Computed values

crystal, symmetry, method, ⟨mh*⟩ [m0], hole effective mass in the lightest direction [m0], highest hole effective mass in any crystal direction [m0], "m*_DOS,h [m0]", VB1–VB2 splitting at the VBM [eV], minimum splitting between the top two valence bands near the VBM [eV]
K₂LaBiTe₄, P2/m, "a calculation of effective masses (r2SCAN on HSE06's structure, without spin-orbit coupling)", 0.91, 0.41, 4.31, 1.31, 0.08, 0.02